[a learned potential, on a structure that the potential relaxed and DFT didn't] hexagonal Pd7Sr (P63/mmc, #194): MLIP-relaxed volume (no DFT relaxation) = 16.02 Å³ per atom, formation energy from a machine-learning potential on its own relaxed structure without DFT relaxation = -0.167 eV/atom, MLIP energy above competing phases (MLIP-relaxed structure, no DFT relaxation) = 102 meV/atom
[a learned potential, on a structure that the potential relaxed and DFT didn't] tetragonal CaNPb (P4/nmm, #129): MLIP-relaxed volume (no DFT relaxation) = 20.74 Å³ per atom, formation energy from a machine-learning potential on its own relaxed structure without DFT relaxation = -0.450 eV/atom, MLIP energy above competing phases (MLIP-relaxed structure, no DFT relaxation) = 67 meV/atom
[a learned potential, on a structure that the potential relaxed and DFT didn't] trigonal MnN2Zn (P3m1, #156): MLIP-relaxed volume (no DFT relaxation) = 9.97 Å³ per atom, formation energy from a machine-learning potential on its own relaxed structure without DFT relaxation = -0.101 eV/atom, MLIP energy above competing phases (MLIP-relaxed structure, no DFT relaxation) = 88 meV/atom
[a learned potential, on a structure that the potential relaxed and DFT didn't] orthorhombic Cu24O32Sr7Zn (Pmm2, #25): MLIP-relaxed volume (no DFT relaxation) = 12.95 Å³ per atom, formation energy from a machine-learning potential on its own relaxed structure without DFT relaxation = -1.267 eV/atom, MLIP energy above competing phases (MLIP-relaxed structure, no DFT relaxation) = 60 meV/atom
[a learned potential, on a structure that the potential relaxed and DFT didn't] orthorhombic Ni4SnZn3 (Pmmn, #59): MLIP-relaxed volume (no DFT relaxation) = 12.64 Å³ per atom, formation energy from a machine-learning potential on its own relaxed structure without DFT relaxation = -0.274 eV/atom, MLIP energy above competing phases (MLIP-relaxed structure, no DFT relaxation) = 22 meV/atom
[a learned potential, on a structure that the potential relaxed and DFT didn't] trigonal N6NaNb6S6Zr3 (P-31m, #162): MLIP-relaxed volume (no DFT relaxation) = 15.14 Å³ per atom, formation energy from a machine-learning potential on its own relaxed structure without DFT relaxation = -1.493 eV/atom, MLIP energy above competing phases (MLIP-relaxed structure, no DFT relaxation) = 18 meV/atom
[a learned potential, on a structure that the potential relaxed and DFT didn't] tetragonal CaMg7SnY (P4/mmm, #123): MLIP-relaxed volume (no DFT relaxation) = 24.99 Å³ per atom, formation energy from a machine-learning potential on its own relaxed structure without DFT relaxation = -0.121 eV/atom, MLIP energy above competing phases (MLIP-relaxed structure, no DFT relaxation) = 119 meV/atom
[a learned potential, on a structure that the potential relaxed and DFT didn't] Hf10Ga6Ge (P-31m): MLIP-relaxed volume (no DFT relaxation) = 19.35 Å³ per atom, formation energy from a machine-learning potential on its own relaxed structure without DFT relaxation = -0.523 eV/atom, MLIP energy above competing phases (MLIP-relaxed structure, no DFT relaxation) = 47 meV/atom
[a learned potential, on a structure that the potential relaxed and DFT didn't] OsC2O2I2 (Fdd2): MLIP-relaxed volume (no DFT relaxation) = 21.77 Å³ per atom, formation energy from a machine-learning potential on its own relaxed structure without DFT relaxation = -0.573 eV/atom, MLIP energy above competing phases (MLIP-relaxed structure, no DFT relaxation) = 61 meV/atom
[a learned potential, on a structure that the potential relaxed and DFT didn't] Ta16Os6CuSe4 (C222): MLIP-relaxed volume (no DFT relaxation) = 17.48 Å³ per atom, formation energy from a machine-learning potential on its own relaxed structure without DFT relaxation = -0.308 eV/atom, MLIP energy above competing phases (MLIP-relaxed structure, no DFT relaxation) = 161 meV/atom
[a learned potential, on a structure that the potential relaxed and DFT didn't] orthorhombic AuO6Y3 (Cmmm, #65): MLIP-relaxed volume (no DFT relaxation) = 14.16 Å³ per atom, formation energy from a machine-learning potential on its own relaxed structure without DFT relaxation = -3.063 eV/atom, MLIP energy above competing phases (MLIP-relaxed structure, no DFT relaxation) = 22 meV/atom
[a learned potential, on a structure that the potential relaxed and DFT didn't] rhombohedral NNb2Se2 (R-3m, #166): MLIP-relaxed volume (no DFT relaxation) = 16.45 Å³ per atom, formation energy from a machine-learning potential on its own relaxed structure without DFT relaxation = -1.046 eV/atom, MLIP energy above competing phases (MLIP-relaxed structure, no DFT relaxation) = 50 meV/atom
[a learned potential, on a structure that the potential relaxed and DFT didn't] monoclinic Bi8NiRh3 (Cm, #8): MLIP-relaxed volume (no DFT relaxation) = 23.86 Å³ per atom, formation energy from a machine-learning potential on its own relaxed structure without DFT relaxation = -0.141 eV/atom, MLIP energy above competing phases (MLIP-relaxed structure, no DFT relaxation) = 11 meV/atom
[a learned potential, on a structure that the potential relaxed and DFT didn't] Na2CaGeO4 (Pmn21): MLIP-relaxed volume (no DFT relaxation) = 14.72 Å³ per atom, formation energy from a machine-learning potential on its own relaxed structure without DFT relaxation = -2.360 eV/atom, MLIP energy above competing phases (MLIP-relaxed structure, no DFT relaxation) = 37 meV/atom
[a learned potential, on a structure that the potential relaxed and DFT didn't] K2Be3P3 (P63/mcm): MLIP-relaxed volume (no DFT relaxation) = 22.74 Å³ per atom, formation energy from a machine-learning potential on its own relaxed structure without DFT relaxation = -0.320 eV/atom, MLIP energy above competing phases (MLIP-relaxed structure, no DFT relaxation) = 206 meV/atom
[a learned potential, on a structure that the potential relaxed and DFT didn't] trigonal NaPt8 (P-3m1, #164): MLIP-relaxed volume (no DFT relaxation) = 14.98 Å³ per atom, formation energy from a machine-learning potential on its own relaxed structure without DFT relaxation = 0.001 eV/atom, MLIP energy above competing phases (MLIP-relaxed structure, no DFT relaxation) = 84 meV/atom
[a learned potential, on a structure that the potential relaxed and DFT didn't] orthorhombic B8CoMn (P21212, #18): MLIP-relaxed volume (no DFT relaxation) = 7.18 Å³ per atom, formation energy from a machine-learning potential on its own relaxed structure without DFT relaxation = -0.110 eV/atom, MLIP energy above competing phases (MLIP-relaxed structure, no DFT relaxation) = 74 meV/atom
[a learned potential, on a structure that the potential relaxed and DFT didn't] MgZrN2 (P3m1): MLIP-relaxed volume (no DFT relaxation) = 12.59 Å³ per atom, formation energy from a machine-learning potential on its own relaxed structure without DFT relaxation = -1.433 eV/atom, MLIP energy above competing phases (MLIP-relaxed structure, no DFT relaxation) = 108 meV/atom
[a learned potential, on a structure that the potential relaxed and DFT didn't] Ba4CaSi2Bi (I4/mcm): MLIP-relaxed volume (no DFT relaxation) = 36.68 Å³ per atom, formation energy from a machine-learning potential on its own relaxed structure without DFT relaxation = -0.647 eV/atom, MLIP energy above competing phases (MLIP-relaxed structure, no DFT relaxation) = 36 meV/atom
[a learned potential, on a structure that the potential relaxed and DFT didn't] BaPtTe2 (P4/nmm): MLIP-relaxed volume (no DFT relaxation) = 30.33 Å³ per atom, formation energy from a machine-learning potential on its own relaxed structure without DFT relaxation = -1.074 eV/atom, MLIP energy above competing phases (MLIP-relaxed structure, no DFT relaxation) = 136 meV/atom
[a learned potential, on a structure that the potential relaxed and DFT didn't] orthorhombic Ag6CsLa4Te10 (Amm2, #38): MLIP-relaxed volume (no DFT relaxation) = 32.73 Å³ per atom, formation energy from a machine-learning potential on its own relaxed structure without DFT relaxation = -0.981 eV/atom, MLIP energy above competing phases (MLIP-relaxed structure, no DFT relaxation) = 74 meV/atom
[a learned potential, on a structure that the potential relaxed and DFT didn't] tetragonal F4K2MgNbO2 (P4/mmm, #123): MLIP-relaxed volume (no DFT relaxation) = 12.96 Å³ per atom, formation energy from a machine-learning potential on its own relaxed structure without DFT relaxation = -3.160 eV/atom, MLIP energy above competing phases (MLIP-relaxed structure, no DFT relaxation) = 76 meV/atom
[a learned potential, on a structure that the potential relaxed and DFT didn't] trigonal K2Na4O9Sr6 (P-3m1, #164): MLIP-relaxed volume (no DFT relaxation) = 16.69 Å³ per atom, formation energy from a machine-learning potential on its own relaxed structure without DFT relaxation = -2.294 eV/atom, MLIP energy above competing phases (MLIP-relaxed structure, no DFT relaxation) = 43 meV/atom
[a learned potential, on a structure that the potential relaxed and DFT didn't] tetragonal LiPdZr (P4/nmm, #129): MLIP-relaxed volume (no DFT relaxation) = 17.08 Å³ per atom, formation energy from a machine-learning potential on its own relaxed structure without DFT relaxation = -0.460 eV/atom, MLIP energy above competing phases (MLIP-relaxed structure, no DFT relaxation) = -4 meV/atom